r2SCAN+rVV10 gives a-Pb$_{20}$Ti$_{20}$O$_{60}$ (remark: a learned potential made the glass) a density of 6.462 g/cm³, a Young's modulus of 51.1 GPa, a mean coordination of the cations of 5.18, a mean bond length of 2.194 Å and a formation energy of -2.49 eV/atom.
r2SCAN+rVV10 gives a-Si$_{21.1}$La$_{12.5}$B$_{2.1}$O$_{64.2}$ (remark: a learned potential made the glass) a density of 3.984 g/cm³, a Young's modulus of 66.7 GPa, a mean coordination of the cations of 5.03, a mean bond length of 2.060 Å and a formation energy of -3.25 eV/atom.